With binary-encounter-Bethe (BEB) theory on Hartree-Fock orbitals with an ωB97M-V threshold, we obtain for gaseous Cr(CO)5(N2) (name: pentacarbonyl(dinitrogen)chromium) (remark: not checked against measurements; its ionization threshold is unsure) a 8 eV total electron ionisation (EI) cross-section of 0.0172 Å², a 10 eV total electron ionisation (EI) cross-section of 0.506 Å², a 12 eV total electron ionisation (EI) cross-section of 1.07 Å², a 15 eV total electron ionisation (EI) cross-section of 1.81 Å², a 20 eV total electron ionisation (EI) cross-section of 3.92 Å² and a 30 eV total electron ionisation (EI) cross-section of 9.70 Å².

Calculations on gaseous Ta(NMe2) (name: (dimethylamido)tantalum) with binary-encounter-Bethe (BEB) theory on G0W0 levels//ωB97X-D3(BJ) (remark: not checked against measurements) yield a 8 eV total electron ionisation (EI) cross-section of 1.10 Å², a 10 eV total electron ionisation (EI) cross-section of 2.78 Å², a 12 eV total electron ionisation (EI) cross-section of 4.33 Å², a 15 eV total electron ionisation (EI) cross-section of 6.43 Å², a 20 eV total electron ionisation (EI) cross-section of 9.72 Å² and a 30 eV total electron ionisation (EI) cross-section of 13.7 Å².

With binary-encounter-Bethe (BEB) theory on G0W0 levels//ωB97X-D3(BJ), we obtain for gaseous Ni(CO)2(NH3) (name: amminedicarbonylnickel) (remark: not checked against measurements) a 8 eV total electron ionisation (EI) cross-section of 0.212 Å², a 10 eV total electron ionisation (EI) cross-section of 0.885 Å², a 12 eV total electron ionisation (EI) cross-section of 1.51 Å², a 15 eV total electron ionisation (EI) cross-section of 2.41 Å², a 20 eV total electron ionisation (EI) cross-section of 4.87 Å² and a 30 eV total electron ionisation (EI) cross-section of 8.88 Å².

With binary-encounter-Bethe (BEB) theory on Hartree-Fock orbitals with an ωB97M-V threshold, we obtain for gaseous Sc(allyl)3 (name: tris(allyl)scandium) (remark: not checked against measurements) a 8 eV total electron ionisation (EI) cross-section of 0.102 Å², a 10 eV total electron ionisation (EI) cross-section of 1.40 Å², a 12 eV total electron ionisation (EI) cross-section of 2.74 Å², a 15 eV total electron ionisation (EI) cross-section of 5.27 Å², a 20 eV total electron ionisation (EI) cross-section of 10.6 Å² and a 30 eV total electron ionisation (EI) cross-section of 18.4 Å².

With binary-encounter-Bethe (BEB) theory on G0W0 levels//ωB97X-D3(BJ), we obtain for gaseous SnH2(NH2) (name: amidodihydridotin) (remark: not checked against measurements) a 8 eV total electron ionisation (EI) cross-section of 0.0106 Å², a 10 eV total electron ionisation (EI) cross-section of 0.340 Å², a 12 eV total electron ionisation (EI) cross-section of 0.884 Å², a 15 eV total electron ionisation (EI) cross-section of 2.17 Å², a 20 eV total electron ionisation (EI) cross-section of 4.16 Å² and a 30 eV total electron ionisation (EI) cross-section of 6.60 Å².

With binary-encounter-Bethe (BEB) theory on G0W0 levels//ωB97X-D3(BJ), we obtain for gaseous TaH4 (name: tantalum tetrahydride) (remark: not checked against measurements) a 8 eV total electron ionisation (EI) cross-section of 0.0282 Å², a 10 eV total electron ionisation (EI) cross-section of 0.250 Å², a 12 eV total electron ionisation (EI) cross-section of 0.621 Å², a 15 eV total electron ionisation (EI) cross-section of 2.10 Å², a 20 eV total electron ionisation (EI) cross-section of 4.20 Å² and a 30 eV total electron ionisation (EI) cross-section of 6.44 Å².

Calculations on gaseous HfCl2 (name: hafnium dichloride) with binary-encounter-Bethe (BEB) theory on G0W0 levels//ωB97X-D3(BJ) (remark: not checked against measurements) yield a 8 eV total electron ionisation (EI) cross-section of 0.0224 Å², a 10 eV total electron ionisation (EI) cross-section of 0.641 Å², a 12 eV total electron ionisation (EI) cross-section of 1.20 Å², a 15 eV total electron ionisation (EI) cross-section of 3.16 Å², a 20 eV total electron ionisation (EI) cross-section of 6.19 Å² and a 30 eV total electron ionisation (EI) cross-section of 9.64 Å².

With binary-encounter-Bethe (BEB) theory on G0W0 levels//ωB97X-D3(BJ), we obtain for gaseous InEt2 (name: diethylindium) (remark: not checked against measurements) a 8 eV total electron ionisation (EI) cross-section of 0.251 Å², a 10 eV total electron ionisation (EI) cross-section of 0.918 Å², a 12 eV total electron ionisation (EI) cross-section of 1.65 Å², a 15 eV total electron ionisation (EI) cross-section of 3.65 Å², a 20 eV total electron ionisation (EI) cross-section of 7.55 Å² and a 30 eV total electron ionisation (EI) cross-section of 12.9 Å².

Calculations on gaseous IrCp(CO)(OH2) (name: aqua(carbonyl)(cyclopentadienyl)iridium) with binary-encounter-Bethe (BEB) theory on G0W0 levels//ωB97X-D3(BJ) (remark: not checked against measurements) yield a 8 eV total electron ionisation (EI) cross-section of 0.675 Å², a 10 eV total electron ionisation (EI) cross-section of 2.11 Å², a 12 eV total electron ionisation (EI) cross-section of 3.97 Å², a 15 eV total electron ionisation (EI) cross-section of 6.87 Å², a 20 eV total electron ionisation (EI) cross-section of 12.2 Å² and a 30 eV total electron ionisation (EI) cross-section of 19.6 Å².

With binary-encounter-Bethe (BEB) theory on G0W0 levels//ωB97X-D3(BJ), we obtain for gaseous SnCl(NMe2)2 (name: chlorobis(dimethylamido)tin) (remark: not checked against measurements) a 8 eV total electron ionisation (EI) cross-section of 0.0287 Å², a 10 eV total electron ionisation (EI) cross-section of 0.680 Å², a 12 eV total electron ionisation (EI) cross-section of 1.84 Å², a 15 eV total electron ionisation (EI) cross-section of 4.64 Å², a 20 eV total electron ionisation (EI) cross-section of 10.4 Å² and a 30 eV total electron ionisation (EI) cross-section of 18.3 Å².

With binary-encounter-Bethe (BEB) theory on G0W0 levels//ωB97X-D3(BJ), we obtain for gaseous Ru(Me-amd)(CO) (name: carbonyl(N,N'-dimethylacetamidinato)ruthenium) (remark: not checked against measurements) a 8 eV total electron ionisation (EI) cross-section of 0.273 Å², a 10 eV total electron ionisation (EI) cross-section of 1.55 Å², a 12 eV total electron ionisation (EI) cross-section of 3.12 Å², a 15 eV total electron ionisation (EI) cross-section of 5.81 Å², a 20 eV total electron ionisation (EI) cross-section of 11.4 Å² and a 30 eV total electron ionisation (EI) cross-section of 19.2 Å².

With binary-encounter-Bethe (BEB) theory on G0W0 levels//ωB97X-D3(BJ), we obtain for gaseous Rh(CO)3 (name: tricarbonylrhodium) (remark: not checked against measurements) a 8 eV total electron ionisation (EI) cross-section of 0.0291 Å², a 10 eV total electron ionisation (EI) cross-section of 0.520 Å², a 12 eV total electron ionisation (EI) cross-section of 1.45 Å², a 15 eV total electron ionisation (EI) cross-section of 2.72 Å², a 20 eV total electron ionisation (EI) cross-section of 5.42 Å² and a 30 eV total electron ionisation (EI) cross-section of 9.98 Å².

Calculations on gaseous Ni(dmamp)2 (name: bis(1-dimethylamino-2-methyl-2-propoxo)nickel) with binary-encounter-Bethe (BEB) theory on G0W0 levels//ωB97X-D3(BJ) (remark: not checked against measurements) yield a 8 eV total electron ionisation (EI) cross-section of 0.126 Å², a 10 eV total electron ionisation (EI) cross-section of 1.02 Å², a 12 eV total electron ionisation (EI) cross-section of 2.45 Å², a 15 eV total electron ionisation (EI) cross-section of 6.85 Å², a 20 eV total electron ionisation (EI) cross-section of 16.9 Å² and a 30 eV total electron ionisation (EI) cross-section of 32.0 Å².

Calculations on gaseous TaCl(OH) (name: chloro(hydroxo)tantalum) with binary-encounter-Bethe (BEB) theory on Hartree-Fock orbitals with an ωB97M-V threshold (remark: not checked against measurements; a ground state's spin is unsure) yield a 8 eV total electron ionisation (EI) cross-section of 0.102 Å², a 10 eV total electron ionisation (EI) cross-section of 0.714 Å² and a 12 eV total electron ionisation (EI) cross-section of 1.36 Å².

Calculations on gaseous SiMe2(OH) (name: hydroxodimethylsilicon) with binary-encounter-Bethe (BEB) theory on G0W0 levels//ωB97X-D3(BJ) (remark: not checked against measurements) yield a 8 eV total electron ionisation (EI) cross-section of 0.0515 Å², a 10 eV total electron ionisation (EI) cross-section of 0.356 Å², a 12 eV total electron ionisation (EI) cross-section of 0.718 Å², a 15 eV total electron ionisation (EI) cross-section of 1.77 Å², a 20 eV total electron ionisation (EI) cross-section of 4.49 Å² and a 30 eV total electron ionisation (EI) cross-section of 8.29 Å².

Calculations on gaseous HfCl2(NH2) (name: amidodichlorohafnium) with binary-encounter-Bethe (BEB) theory on G0W0 levels//ωB97X-D3(BJ) (remark: not checked against measurements) yield a 8 eV total electron ionisation (EI) cross-section of 0.123 Å², a 10 eV total electron ionisation (EI) cross-section of 0.455 Å², a 12 eV total electron ionisation (EI) cross-section of 0.882 Å², a 15 eV total electron ionisation (EI) cross-section of 3.03 Å², a 20 eV total electron ionisation (EI) cross-section of 6.52 Å² and a 30 eV total electron ionisation (EI) cross-section of 10.8 Å².